Computed values

Formula & Space group & System & Theory & Result \\
\hline
ScInSe3 & R3m & - & r2SCAN+D3(BJ) & ρ 4.982 g/cm³; mean NN distance 2.594 Å; cell length a 3.992 Å; lattice parameter c 28.74 Å; average Sc-site bond length (6 nearest neighbors) 2.720 Å \\
C8H10Sb2 & P21/c & - & r2SCAN+D3(BJ) & ρ 2.906 g/cm³; mean NN distance 1.235 Å; cell length a 6.910 Å; b lattice parameter 5.908 Å; lattice parameter c 10.22 Å; interaxial angle β in the conventional cell 106.7 ° \\
MgZr3Pt2 & P4/mmm & - & r²SCAN & ρ 9.840 g/cm³; mean NN distance 2.910 Å; cell length a 3.545 Å; lattice parameter c 9.243 Å; average first-shell bond length around the Zr site 3.114 Å \\
Cd2Hg3Te5 & I-4m2 & - & r²SCAN & ρ 6.861 g/cm³; mean NN distance 2.842 Å; cell length a 4.653 Å; lattice parameter c 32.75 Å; average Hg-site bond length (4 nearest neighbors) 2.848 Å \\
Mg2ZnSnSe4 & Pmm2 & - & GGA-PBEsol & ρ 5.297 g/cm³; mean NN distance 2.715 Å; cell length a 3.912 Å; b lattice parameter 5.579 Å; lattice parameter c 7.880 Å; average Zn-site bond length (6 nearest neighbors) 2.758 Å \\
NbMo & Pm-3m & -1% uniaxial strain along [110] & GGA-PBEsol & ρ 9.672 g/cm³; mean NN distance 2.747 Å; minimum first-shell distance around Nb 2.747 Å; d_max from Nb to its first coordination shell 2.776 Å; strain averaged over the two transverse directions 0.352 % \\
Sr2UPbO6 & Fm-3m & - & GGA-PBEsol & ρ 6.923 g/cm³; mean NN distance 2.302 Å; cell length a 8.825 Å; average Pb-site bond length (6 nearest neighbors) 2.352 Å \\
Zr3IrCo2 & P-3m1 & - & GGA-PBEsol & ρ 9.927 g/cm³; mean NN distance 2.716 Å; cell length a 4.519 Å; lattice parameter c 11.04 Å; average first-shell bond length around the Zr site 2.903 Å \\
Ac2HfN2O2 & I4/mmm & - & HSE & ρ 10.06 g/cm³; mean NN distance 2.232 Å; cell length a 4.239 Å; lattice parameter c 12.72 Å; average first-shell bond length around the O site 2.178 Å \\
Bi4As2Te3 & P-3m1 & - & r2SCAN+D3(BJ) & ρ 8.097 g/cm³; mean NN distance 3.003 Å; cell length a 4.294 Å; lattice parameter c 17.57 Å; average first-shell bond length around the Te site 3.140 Å \\
Zr2AuIn3 & R-3m & - & r²SCAN & ρ 9.452 g/cm³; mean NN distance 2.946 Å; cell length a 5.724 Å; lattice parameter c 13.45 Å; average In-site bond length (6 nearest neighbors) 2.836 Å \\
AgPdNiGa & Pmmm & - & r²SCAN & ρ 10.10 g/cm³; mean NN distance 2.655 Å; cell length a 3.630 Å; b lattice parameter 3.876 Å; lattice parameter c 4.006 Å; average Ag-site bond length (12 nearest neighbors) 2.715 Å \\
Ge2SeTe & Cm & - & r2SCAN+rVV10 & ρ 5.602 g/cm³; mean NN distance 2.597 Å; cell length a 11.42 Å; b lattice parameter 3.997 Å; lattice parameter c 4.571 Å; interaxial angle β in the conventional cell 91.85 ° \\
C6H9N3Se2 & P21 & - & rVV10 & ρ 1.806 g/cm³; mean NN distance 1.201 Å; cell length a 6.394 Å; lattice parameter c 10.48 Å; interaxial angle β in the conventional cell 91.44 °; average first-shell bond length around the Se site 1.849 Å \\
CuNb & Pm-3m & - & GGA-PBEsol & ρ 8.822 g/cm³; mean NN distance 2.674 Å; cell length a 3.088 Å; average Nb-site bond length (8 nearest neighbors) 2.674 Å \\
TlPbSbBr6 & P312 & - & HSE & ρ 4.678 g/cm³; mean NN distance 2.903 Å; cell length a 7.559 Å; lattice parameter c 7.265 Å; average Pb-site bond length (6 nearest neighbors) 3.043 Å \\
Cd2HgSe3 & I4/mmm & - & r²SCAN & ρ 7.853 g/cm³; mean NN distance 2.836 Å; cell length a 4.018 Å; lattice parameter c 17.35 Å; average Se-site bond length (6 nearest neighbors) 2.858 Å \\
Cu3IrCd8 & Pm-3m & - & r²SCAN & ρ 8.714 g/cm³; mean NN distance 2.704 Å; cell length a 6.252 Å; average Cd-site bond length (4 nearest neighbors) 2.707 Å \\
NdAgSeTe & R-3m & - & GGA-PBEsol & ρ 7.050 g/cm³; mean NN distance 2.835 Å; cell length a 4.652 Å; lattice parameter c 34.59 Å; average Nd-site bond length (7 nearest neighbors) 3.065 Å \\
Ti3MoRu3Co & P4mm & - & r²SCAN & ρ 8.786 g/cm³; mean NN distance 2.626 Å; cell length a 3.048 Å; lattice parameter c 12.24 Å; average Mo-site bond length (14 nearest neighbors) 2.825 Å \\
Cs3Au2I & C2/c & - & HSE & ρ 4.636 g/cm³; mean NN distance 3.755 Å; cell length a 9.308 Å; b lattice parameter 16.14 Å; lattice parameter c 9.299 Å; interaxial angle β in the conventional cell 109.4 ° \\
YFe2Al2 & I4/mmm & - & r²SCAN & ρ 4.960 g/cm³; mean NN distance 2.480 Å; cell length a 4.060 Å; lattice parameter c 10.34 Å; average Fe-site bond length (5 nearest neighbors) 2.455 Å \\
SeOCl2 & Pca21 & - & HSE06+D3 & ρ 2.654 g/cm³; mean NN distance 1.901 Å; cell length a 7.134 Å; b lattice parameter 9.120 Å; lattice parameter c 6.381 Å; average first-shell bond length around the Cl site 2.193 Å \\
UNi4Al & F-43m & +1% biaxial strain in the (001) plane & r²SCAN & ρ 10.40 g/cm³; mean NN distance 2.520 Å; minimum first-shell distance around Al 2.797 Å; d_max from Al to its first coordination shell 2.959 Å; strain along the (001) plane normal -1.208 % \\